AlMe3 adsorbed on chlorinated rutile TiO2(110), with 2.6 terminal Cl and 2.6 bridging Cl per nm², molecular adsorption, coverage 0.87 nm⁻²; RPA@PBEsol//r2SCAN+rVV10 (remark: not checked against measurements; depends on the slab's thickness; counts from the monomer, though the vapour can be largely dimers; at best metastable, as a reacted form is lower in r2SCAN+rVV10); adsorption energy, defined as E(adsorbate/surface) − E(surface) − E(free adsorbate): -0.98 eV
CaAu2 (space group #74), structure optimized with r2SCAN, axes chosen so that c > b > a; HSE06; Sharvin conductance per unit area through the (001) plane: 0.497 ×10¹⁵ S/m²; Sharvin conductance per unit area through the (100) plane: 0.543 ×10¹⁵ S/m²; Sharvin conductance per unit area through the (010) plane: 0.392 ×10¹⁵ S/m²; Sharvin conductance per unit area through the (110) plane: 0.535 ×10¹⁵ S/m²; Sharvin conductance per unit area through the (101) plane: 0.539 ×10¹⁵ S/m²; Sharvin conductance per unit area through the (011) plane: 0.446 ×10¹⁵ S/m²
rock-salt-structured MgO with Mg-site Be substitution (1 in 16 f.u.), -2% biaxial strain in the (001) film plane, Cm symmetry, axes of the pseudocubic cell with a ≤ b; LDA (remark: the same calculation in PBEsol on the r2SCAN+rVV10 structure missed its lab check); a-axis high-frequency permittivity ε∞: 3.09; optical dielectric constant along the b axis: 3.09; high-frequency dielectric constant along c: 3.15
isolated Zr atom on free-standing monolayer 1H-MoS2 with one Nb-for-Mo substitution; RPBE on r2SCAN+rVV10 geometries (remark: the same calculation in r2SCAN+rVV10 missed its lab check); saddle-point energy for permeation relative to the free atom: -0.27 eV; transition-state energy of through-layer migration, adatom on the pristine layer as reference: 2.26 eV
Ti at the (20-21)[1-210] symmetric tilt grain boundary of hcp Ru, solute at the most compressed Ru site of the GB, 1 atom per 0.72 nm²; r2SCAN (remark: this method missed its lab check); segregation energy relative to a substitutional site in bulk Ru (negative = favorable segregation): 0.01 eV
amorphous HfO2 with 6.7 OH per 100 Å² of surface, reaction O-H* + HfCp(NMe2)3 → O-Hf(C5H5)(NMe2)2* + HNMe2 (HfCp(NMe2)3 = (cyclopentadienyl)tris(dimethylamido)hafnium) at a full inhibitor layer of bis(dimethylamino)dimethylsilane (bound by SiMe2(NMe2)2 + H* → SiC4H12N* + C2H7N; 1.7 per nm²), less one molecule per cell,, cell footprint 1.19 nm², gas pressure set to 10 Pa; transition-state theory on rev-vdW-DF2//r2SCAN+rVV10 (remark: not checked against measurements; from a constrained structure, not a true saddle; one patch of a glass that a learned potential made; with estimated vibrations); Arrhenius activation energy of the surface reaction starting from the adsorbed state at 250 °C: 0.53 eV; log10[k(250 °C)/s⁻¹] for the adsorbed precursor state reacting: 2.9; log10 of the backward rate constant (s⁻¹) at 250 °C: 10.6; log10 of the reactive sticking coefficient at 250 °C: -5.2
the gas-phase reaction [V(NCO)4]2 → 2 V(NCO)4; PBE0-D3(BJ) (remark: not checked against measurements; a ground state's spin is unsure); ΔH_diss(298 K): 58.5 kJ mol⁻¹; molar reaction entropy Δ_rS_m at 298 K and 1 bar: 251 J/(mol K)
w-Al0.75Sc0.25N with 12.5% Zr and 4.17% compensating vacancies on the cation sublattice, fully relaxed, single Al28Sc12Zr6N48 SQS; HSE06 (remark: not checked against measurements); lattice parameter a: 3.336 Å; cell length c: 4.847 Å
B-doped wurtzite GaN with B on 16.7% of cation sites, -3% biaxially strained (0001) film, disorder represented by a single Ga40B8N48 SQS, concerted polarization flip through the flat-layered hexagonal structure; r2SCAN; spontaneous polarisation along c, taken as half the switched charge: 152.5 μC/cm²
diamond cubic silicon, substitutional Nb (Nb_Si), charge -1, spin 1, about Td symmetry, nucleus: Nb with 4 Si at 2.50 Å, part of the defect and with the most spin; r2SCAN on HSE06 geometries (remark: not checked against measurements); ⁹³Nb quadrupole coupling constant e²Qq/h: 0.00 MHz
a free-standing (100) film of 2 cation layers cut from cubic (fluorite, Fm-3m) CeO2, bare; r2SCAN+rVV10 (remark: not checked against measurements; it may have no barrier to the lower form; only metastable); magnitude of the in-plane relative cation–anion displacement in the middle of the slab: 0.095 Å; out-of-plane polar displacement of cations relative to anions at the film centre (magnitude): 0.011 Å
gas-phase reaction e + TaI5 → TaI4 + I⁺ + 2e; CCSD(T)//ωB97X-D3(BJ) (remark: not checked against measurements; includes a large, rough spin-orbit shift); 0 K thermochemical threshold energy: 12.07 eV